crystal & symmetry & theory & result \\
\hline
rhombohedral KNa$_{2}$CeBr$_{6}$ & No. 146 & r²SCAN+U & d$_{NN}$(Na–Br) 2.92 Å; d$_{NN}$(Ce–Br) 2.93 Å; d$_{NN}$(K–Br) 3.21 Å \\
monoclinic Ba$_{3}$PtAs & No. 14 & r²SCAN+rVV10 & d$_{NN}$(Ba–Pt) 3.15 Å; d$_{NN}$(Ba–As) 3.26 Å \\
triclinic BaSrAmSbO$_{6}$ & No. 2 & r2SCAN & d$_{NN}$(Sb–O) 1.99 Å; d$_{NN}$(Am–O) 2.29 Å; d$_{NN}$(Sr–O) 2.59 Å; d$_{NN}$(Ba–O) 2.70 Å \\
cubic VRuRhZn & No. 216 & r2SCAN & d$_{NN}$(Ru–Zn) 2.58 Å; d$_{NN}$(V–Rh) 2.58 Å \\
orthorhombic Na$_{3}$Sr$_{2}$YbBiAs$_{2}$ & No. 38 & r²SCAN+rVV10 & d$_{NN}$(Na–As) 2.93 Å; d$_{NN}$(Na–Bi) 3.02 Å; d$_{NN}$(Yb–As) 3.21 Å; d$_{NN}$(Sr–As) 3.32 Å \\
tetragonal TiPd$_{5}$Zn$_{4}$ & No. 123 & r2SCAN & d$_{NN}$(Pd–Zn) 2.63 Å; d$_{NN}$(Ti–Pd) 2.76 Å \\
monoclinic VTcSe$_{4}$ & No. 8 & r²SCAN+rVV10 & d$_{NN}$(V–Se) 2.43 Å; d$_{NN}$(Tc–Se) 2.46 Å \\
MAB phase manganese aluminum boride & - & r2SCAN & nearest-neighbour spacing d(B–B) 1.75 Å; d$_{NN}$(Mn–B) 2.20 Å; d$_{NN}$(Al–B) 2.30 Å \\